[DFT-HSE06] α-alumina (R-3c, rhombohedral), arsenic atom occupying an aluminum lattice site (As_Al), most stable geometry for each charge state (remark: the supercell may bias an open shell's anisotropy; not checked against measurements): P_min (q = -1, EF at VBM), lowest principal value of the elastic dipole tensor Pij (P > 0 for expansion) = 9.6 eV, second-largest principal value of the elastic dipole tensor Pij at q = -1 with the Fermi level at the valence band edge (positive sign for expansion) = 26.6 eV, elastic dipole tensor, max. principal value (q = -1, EF at VBM, > 0 for expansion) = 26.6 eV